Computed values

Pt12Ga3Si in P4/mmm, no. 123 by r2SCAN → ħω_p (intraband, unscreened) 3.28 eV, lowest principal unscreened plasma frequency 3.22 eV, lowest plasmon energy ħω_pl 21.24 eV, absorptance averaged over the solar spectrum in the opaque limit 41 %, luminous transmittance of a 10 nm thick film 9 %, hyperbolic window width 0.00 eV
MnRhCuGa in F-43m, no. 216 by r2SCAN → ħω_p (intraband, unscreened) 4.50 eV, lowest plasmon energy ħω_pl 14.59 eV, absorptance averaged over the solar spectrum in the opaque limit 40 %, luminous transmittance of a 10 nm thick film 24 %, mean imaginary dielectric constant ε₂ due to interband transitions at wavelengths of 800 to 2500 nm 37
TbCd in Pm-3m by r2SCAN → ħω_p (intraband, unscreened) 4.06 eV, lowest plasmon energy ħω_pl 12.35 eV, absorptance averaged over the solar spectrum in the opaque limit 48 %, luminous transmittance of a 10 nm thick film 29 %, mean imaginary dielectric constant ε₂ due to interband transitions at wavelengths of 800 to 2500 nm 17
ZrPt5Au2 in Fmmm, no. 69 by r2SCAN → ħω_p (intraband, unscreened) 3.29 eV, lowest principal unscreened plasma frequency 2.68 eV, −Re(ε)/Im(ε) at a wavelength of 633 nm 0.02, absorptance averaged over the solar spectrum in the opaque limit 36 %, luminous transmittance of a 10 nm thick film 12 %, hyperbolic window width 0.00 eV
Cu5Te2Se2 in C2/m, no. 12 by r2SCAN → ħω_p (intraband, unscreened) 3.36 eV, lowest principal unscreened plasma frequency 2.39 eV, lowest plasmon energy ħω_pl 2.20 eV, above-plasmon transparency window width 0.00 eV, −Re(ε)/Im(ε) at a wavelength of 633 nm 0.30, absorptance averaged over the solar spectrum in the opaque limit 49 %
Nb12RuIn3 in Pmmm, no. 47 by r2SCAN → ħω_p (intraband, unscreened) 2.73 eV, lowest principal unscreened plasma frequency 2.47 eV, lowest plasmon energy ħω_pl 19.60 eV, −Re(ε)/Im(ε) at a wavelength of 633 nm 0.24, absorptance averaged over the solar spectrum in the opaque limit 34 %, luminous transmittance of a 10 nm thick film 17 %
Zr4PtCu in Cmmm, no. 65 by r2SCAN → ħω_p (intraband, unscreened) 3.53 eV, lowest principal unscreened plasma frequency 3.37 eV, lowest plasmon energy ħω_pl 14.98 eV, −Re(ε)/Im(ε) at a wavelength of 633 nm 0.18, absorptance averaged over the solar spectrum in the opaque limit 38 %, luminous transmittance of a 10 nm thick film 18 %
Rh7Bi4S4 in C2/m, no. 12 by r2SCAN → ħω_p (intraband, unscreened) 2.22 eV, lowest principal unscreened plasma frequency 1.95 eV, lowest plasmon energy ħω_pl 20.22 eV, absorptance averaged over the solar spectrum in the opaque limit 46 %, luminous transmittance of a 10 nm thick film 24 %, hyperbolic window width 0.00 eV
Sr2TiNbO6 in P4/mmm by r2SCAN+U → ħω_p (intraband, unscreened) 3.51 eV, lowest plasmon energy ħω_pl 1.66 eV, above-plasmon transparency window width 2.58 eV, absorptance averaged over the solar spectrum in the opaque limit 59 %, luminous transmittance of a 10 nm thick film 98 %, hyperbolic window width 0.00 eV
Ni2GaGe3 in C2221, no. 20 by r2SCAN → ħω_p (intraband, unscreened) 4.43 eV, lowest principal unscreened plasma frequency 3.08 eV, lowest plasmon energy ħω_pl 17.42 eV, absorptance averaged over the solar spectrum in the opaque limit 40 %, luminous transmittance of a 10 nm thick film 17 %, hyperbolic window width 0.00 eV
ScVCo in Imma by r2SCAN → ħω_p (intraband, unscreened) 3.65 eV, lowest principal unscreened plasma frequency 3.25 eV, lowest plasmon energy ħω_pl 10.96 eV, −Re(ε)/Im(ε) at a wavelength of 633 nm 0.14, absorptance averaged over the solar spectrum in the opaque limit 38 %, luminous transmittance of a 10 nm thick film 18 %
MoAl6 in Cmcm by r2SCAN → ħω_p (intraband, unscreened) 3.33 eV, lowest principal unscreened plasma frequency 3.01 eV, lowest plasmon energy ħω_pl 17.39 eV, absorptance averaged over the solar spectrum in the opaque limit 46 %, luminous transmittance of a 10 nm thick film 15 %, hyperbolic window width 0.00 eV